Calculated properties

amorphous Al2O3 with 7.2 OH per nm², band of the O-H stretch of hydrogen-bonded OH bonded to two Al (the higher in wavenumber of 2 such; one mode per cell), 1.1 nm² cell by r²SCAN+rVV10 (remark: such values missed their lab check in r2SCAN+rVV10; one small patch, and a learned potential made the glass) => harmonic frequency ω 3562 cm⁻¹, harmonic frequency ω of the deuterated analog (D for H) 2592 cm⁻¹
clean (10-10) facet of wurtzite-structure ZnO, ligand transfer O* + POCl3 → O-POCl2* + Cl*, which hands Cl to a top Zn atom (originally bonded to 3 O), 1.34 nm² slab cell by r²SCAN+rVV10 => length of the newly formed Cl-Zn bond in the product 2.26 Å, length of the newly formed P-O bond in the product 1.53 Å
fluorine-terminated m-HfO2(-111) with a F surface density of 18.3 nm⁻², etch step HBr(g) → Br (on 1 Hf) + H (on 1 O), with the surface's Hf-F and Hf-F formed, and O-Hf and Hf-F parted (HBr splitting its H-Br bond, starting over Hf and O), 1.31 nm² slab cell by r²SCAN+rVV10 (remark: the surface is metastable, as it has a lower form) => ZPE contribution to the adsorption energy of the unreacted adsorbed state 0.04 eV, zero-point vibrational energy correction to the reaction energy, separated reactants to product 0.13 eV
bare 4H-SiC(11-20), Cl atom (in Cl3Si; bonded to Si; one of 2 alike) of reacted SiCl4 (split into Cl3Si (on C and Si) and Cl (on Si)), θ = 0.93 nm⁻² by r²SCAN+rVV10 (remark: other products may be lower) => d_Cl-Si 2.02 Å, height relative to the topmost heavy atom of the surface before adsorption 3.3 Å
polar o-phase (Pca21) Hf0.5Zr0.5O2 (001) layer between two grounded Si-terminated CoSi2 (001) contacts, 8 cation planes thick, ordered alloy, fluorite-type CoSi2 strained to fit the film, abrupt single-domain model, polarization counted from cubic fluorite, with 1/2 O removed for each outermost cation at its top interface, polarized toward the top interface, planes counted from the interface that the polarization points away from by r²SCAN+rVV10 (remark: not checked against measurements; the electrode is strained by up to 5.1%) => PDOS of cation plane 1 at the Fermi level 0.054 per eV per cation, PDOS of cation plane 2 at the Fermi level 0.0058 per eV per cation, PDOS of cation plane 3 at the Fermi level 0.00023 per eV per cation, PDOS of cation plane 4 at the Fermi level 2e-05 per eV per cation, PDOS of cation plane 5 at the Fermi level 9e-05 per eV per cation, PDOS of cation plane 6 at the Fermi level 0.0012 per eV per cation
amorphous In-Zn oxide (In:Zn = 2:1), 11 O atoms (those within 4 Å of the defect) at an O vacancy (charge +2; the missing O was bonded to 3 In; nearest metals In at 2.1 Å, In at 2.5 Å, In at 2.8 Å, Zn at 3.0 Å and Zn at 3.3 Å) by r²SCAN (remark: not checked against measurements; a learned potential made the glass; includes a lasting rearrangement of the glass; without the cell's charged background, about 0.2 eV higher per unit of positive charge) => mean initial-state ΔE_B(O 1s) relative to the same atoms with no defect 0.07 eV
monoclinic ZrO2, complex of Si replacing Zr and Si replacing Zr, charge +1, C1 symmetry, local vibrational mode: the 3rd highest of 3, mainly a stretch of O-Si by r²SCAN (remark: its lab check passed, but had no case like this) => harmonic frequency ω 869 cm⁻¹, harmonic vibrational frequency (72-site supercell, single k-point) 869 cm⁻¹, harmonic vibrational frequency ω after ²⁸Si-to-³⁰Si isotopic substitution of the defect's two Si atoms 866 cm⁻¹, ω_harm (¹⁶O→¹⁸O, one O at 1.66 Å from defect Si) 841 cm⁻¹
reaction Ti(N(CH3)2)2Cl2* → Ti(N(CH3)2)2Cl* + Cl* on Al-terminated Al3Ti(110) precovered with 7.1 CH3 per nm², slab cell with a surface area of 1.4 nm² by r²SCAN+rVV10//rev-vdW-DF2 (remark: the same calculation in rev-vdW-DF2 missed its lab check on clean surfaces' barriers; the layer has a lower arrangement that the search missed; the layer rearranges into a higher form than its reference, and a lower one may exist; the search may have missed a lower arrangement of the layer; the layer is metastable; only an estimate, as no saddle converged; it binds differently on the clean surface) => transition-state energy relative to that on the clean surface, both referenced to the gas phase 1.91 eV
intermediate in the oxidative addition reaction Ru(CH2CHCH2)2 + N2H4 → Ru(CH2CHCH2)2(NH2)2 in the gas phase, S = 0, new bonds formed and old bonds not yet broken by r²SCAN-D4//ωB97X-D3(BJ) (remark: not checked against measurements) => relative enthalpy at 298 K (vs. separated reactants) -97.5 kJ mol⁻¹
aqueous conversion of [Y(SO4)2(H2O)7]⁻ (capped square antiprismatic, singlet, ligand bound by 2 sulfuryl O) to [Y(SO4)2(H2O)5]⁻ (capped trigonal prismatic, singlet, ligand bound by 2 sulfuryl O), balanced by liquid water; ligand, in any protonation state: sulfate by PBE0-D3(BJ)/SMD//B3LYP-D4 with no outer waters (remark: not checked against measurements) => Gibbs energy change under standard-state conditions at 25 °C -21.3 kJ mol⁻¹
ZrB2 in P6/mmm, no. 191, vacancy-mediated migration of Hf, Zr-site substitutional–vacancy pair, vacancy also on the Zr site by r²SCAN => Q_B(Hf, TS) from Bader charge analysis 1.69 e, local magnetic moment on Hf in the transition state 0 Bohr magnetons, saddle-point relaxation volume 1.7 Å3, closest Hf-B contact in the saddle-point configuration 2.24 Å, closest Hf-Zr contact in the saddle-point configuration 2.81 Å
bare (0001)-oriented titanium surface, ordered monolayer of the phosphonic acid C4H11O3P (R-PO(OH)2 → RPO3H* + ½ H2, R = butyl), areal density 3.85 nm⁻², 2-molecule supercell by rev-vdW-DF2 (remark: not checked against measurements; r2SCAN+rVV10's magnetism here may be an artefact) => WF of the uncoated surface 4.58 eV
reaction Pt(CH3)2(CO)2* → Pt(CH3)(CO)2* + CH3* on Si-terminated PtSi(011) (axes b < a < c) precovered with 3.8 CH3 per nm², slab cell with a surface area of 1.58 nm² by RPBE//rev-vdW-DF2 => transition-state energy relative to the gas-phase reactant 0.66 eV, transition-state energy relative to that on the clean surface, both referenced to the gas phase 0.41 eV
N,N′-dimethylacetamidine adsorbed on Co/Si-terminated CoSi2(110), HMe-amd: N,N'-dimethylacetamidine by detailed balance with unit sticking on optB88-vdW//rev-vdW-DF2 (remark: the same calculation in rev-vdW-DF2 missed its lab check on binding energies) => log10 of the desorption rate constant in s⁻¹ at 200 °C -0.9, log10 of the desorption rate constant in s⁻¹ at 300 °C 2.7, log10 of the desorption rate constant in s⁻¹ at 400 °C 5.2
reaction of adsorbed Al(CH3)2 with adsorbed RhCl(CO)2 to form adsorbed Al(CH3)2Cl and Rh(CO)2 on Rh(211) by RPBE//rev-vdW-DF2 (remark: further bonds break past the saddle) => activation barrier from reactants adsorbed at infinite separation 0.35 eV
rhombohedral YOF in R-3m, Pb on Y's site by DD-RSH-CAM => distance between Pb and its nearest neighbor O in the +1 charge state 2.05 Å, Pb dopant offset from the lattice site at q = +1 0.14 Å, distance between Pb and its nearest neighbor O in the -1 charge state 2.33 Å, Pb dopant offset from the lattice site at q = -1 0.03 Å
C on Si's site with added H near the interface of nitrided SiO2 on the polar faces of 4H-SiC, 5.8 Å deep on the 4H-SiC side of interface 1, nitrided SiO2/Si-face 4H-SiC(0001) by HSE (remark: one site in one model; shallow levels aren't counted) => favored charge state with the Fermi energy at the 4H-SiC VBM 1 e, stable defect charge in the n-type limit (E_F = E_CBM) of 4H-SiC -1 e
Ni3Si in Pm-3m, no. 221, additional atom of silicon, having replaced one Ni by kick-out, that Ni pushed off its site by r²SCAN => Ω_rel (supercell size: 216 sites) 21.0 Å3, separation between the defect atom and its nearest Ni neighbour 2.09 Å, Bader charge of the Si defect atom 0.79 e
gaseous MgCp(vinyl), name: (cyclopentadienyl)(vinyl)magnesium by binary-encounter-Bethe (BEB) theory on Hartree-Fock orbitals with an ωB97M-V threshold (remark: not checked against measurements) => total electron impact ionisation cross-section at 70 eV 18.4 Å², total electron impact ionisation cross-section at 100 eV 17.7 Å², total electron impact ionisation cross-section at 200 eV 13.7 Å², total electron impact ionisation cross-section at 500 eV 7.90 Å², total electron impact ionisation cross-section at 1000 eV 4.76 Å²
a Si dangling bond (backed by one Ge, one O and one Si) near the interface of HfO2/SiO2 on Si0.5Ge0.5(001) strained to Si, 0.7 Å into the Si0.5Ge0.5 from interface 1, the upper (001) face of Si0.5Ge0.5 against SiO2, total charge 0, reaction: among the atoms of Si• + H2S, a step that breaks Ge-Si, Hf-S and S-H and forms Si-H and Si-S by RPBE + transition-state theory with a kT/h prefactor (remark: one path at one site in one model; a more direct path may be much lower; not checked against measurements) => base-10 logarithm of the zero-point-corrected forward rate in s⁻¹ at 125 °C -12.0, base-10 logarithm of the zero-point-corrected forward rate in s⁻¹ at 400 °C -1.6, base-10 logarithm of the reverse rate constant (s⁻¹) including zero-point energy at 125 °C -13.0, base-10 logarithm of the reverse rate constant (s⁻¹) including zero-point energy at 400 °C -2.2
periclase (MgO), Pt replacing Mg, charge -2, atom: Pt with 4 O at 2.03 to 2.56 Å and 5 Mg at 2.34 to 2.60 Å, part of the defect by r²SCAN => ground-state Bader charge of Pt -0.41 e
Ta in Im-3m, no. 229, S occupying an interstitial site at a ⟨100⟩ dislocation of edge character, Burgers vector b = ⟨100⟩, ξ = ⟨011⟩, glide on (011), linear defect density of 1 per 9.3 Å by r²SCAN on PBEsol geometries (remark: this method missed its lab check) => dislocation binding energy E_b (E_b > 0 means attraction) 2.73 eV
amorphous Ga-Zn oxide (Ga:Zn = 1:5), O atom (bonded to 1 Ga and 2 Zn; 2.65 Å from the defect) at an O vacancy holding one H (charge +1; as H on metal; the missing O was bonded to 1 Ga and 3 Zn; nearest metals Zn at 1.7 Å, Zn at 2.1 Å, Zn at 2.2 Å, Ga at 3.0 Å and Zn at 3.4 Å) by LAK on r²SCAN geometries (remark: such values missed their lab check; a learned potential made the glass) => ¹⁷O C_Q 4.16 MHz
bare anatase TiO2(101) surface, band of the Mo-O stretch of O bonded to Mo (one mode per cell) at the reacting site after the step MoO2Cl2 → MoO2Cl* + Cl*, 1.2 nm² per periodic cell by GGA-PBEsol (remark: such values missed their lab check in r2SCAN+rVV10; the product may have lower forms) => harmonic frequency ω 1019 cm⁻¹
wurtzite GaN, interstitial W atom, charge +2, spin 1, about Cs symmetry, nucleus: N with 4 Ga at 1.99 to 2.00 Å and 1 W at 2.54 Å, 2.54 Å from the atom with the most spin by HSE => PAW-sphere p spin population of the atom 0.033 electrons
gaseous Sb(OH), name: hydroxoantimony by G0W0@ωB97X-D3(BJ)//ωB97X-D3(BJ) (remark: not checked against measurements) => ionisation energy of occupied level 1, counted from the highest, degenerate levels grouped 8.2 eV, ionisation energy of occupied level 2, counted from the highest, degenerate levels grouped 8.6 eV, ionisation energy of occupied level 3, counted from the highest, degenerate levels grouped 11.6 eV, ionisation energy of occupied level 4, counted from the highest, degenerate levels grouped 11.7 eV, ionisation energy of occupied level 5, counted from the highest, degenerate levels grouped 12.4 eV, ionisation energy of occupied level 6, counted from the highest, degenerate levels grouped 12.5 eV
ZrO2 (polar orthorhombic, No. 29) doped with Sr and W on 6.25% and 6.25% of the cation sites respectively, fully relaxed at zero stress, one Zr28Sr2W2O64 special quasirandom structure, uniform switching path that exchanges the polar and spacer layers by HSE06 on r²SCAN+rVV10 geometries (remark: not checked against measurements) => polarization reversal barrier 15.7 meV per formula unit
reaction Ru(C2H5)Cp(CO)2* → RuCp(CO)2* + C2H5* on Ru(0001) precovered with 5.0 O per nm², slab cell with a surface area of 1.59 nm² by harmonic transition-state theory on r²SCAN+rVV10//rev-vdW-DF2 (remark: the same calculation in rev-vdW-DF2 missed its lab check on clean surfaces' barriers; the barrier may be too high, as the path starts above the reactants' lowest state; may be too fast, as any rise to the separated fragments isn't counted) => base-10 logarithm of the forward reaction rate constant in s⁻¹ at 200 °C 6.0, base-10 logarithm of the forward reaction rate constant in s⁻¹ at 300 °C 7.2, base-10 logarithm of the forward reaction rate constant in s⁻¹ at 400 °C 8.1
Si dangling bond (backed by two Si and one O) with added H near the interface of SiO2 on Si0.75Ge0.25(001) strained to Si, 0.8 Å deep in Si0.75Ge0.25, measured from interface 2 by r²SCAN (remark: one site in one model; a lower structure may be missing; the same calculation in HSE06 missed its lab check) => ΔE_rxn for passivation at E_F = (E_C + E_V)/2 of Si0.75Ge0.25 (molecular H2 reservoir, negative = exothermic) -1.03 eV
C–O bond scission in CO* to give C* and O* on Mo(110) at a precoverage of 8.9 Cl/nm², slab cell with a surface area of 1.12 nm² by harmonic transition-state theory on RPBE//rev-vdW-DF2 (remark: the barrier may be too high, as the path starts above the reactants' lowest state; any barrier to entering the layer is left out) => log10 γ (reaction probability per gas-phase collision with the surface, no blocking by the layer, 300 °C) -16.2
Ge(100)-(2×1):Cl (one Cl per dimer atom) with 1.6 O per nm² adsorbed, removal of one surface atom as GeO(g), 1.28 nm² slab cell by HSE06//r²SCAN+rVV10 (remark: not checked against measurements; a rebuilt layer, which a real surface needn't reach; an upper bound) => energy of removal at the most favourable site found, using surface ligands where any are needed 3.58 eV
amorphous phase of In-Ga-Zn-O with 2:3:1 cation stoichiometry, H atom (of a hydroxyl; nearest O at 0.971 and 2.44 Å; its O has Ga at 1.89 Å (which has 4 O), Ga at 2.11 Å (5 O)) at interstitial H (charge +1; as a hydroxyl; nearest metals Ga at 2.4 Å, Ga at 2.5 Å, Ga at 3.2 Å, Ga at 3.2 Å and In at 3.5 Å) by LAK on r²SCAN geometries (remark: such values missed their lab check, which had only other elements; a learned potential made the glass; includes a lasting rearrangement of the glass) => nuclear quadrupole coupling constant C_Q of ²H 0.284 MHz, η (EFG) 0.04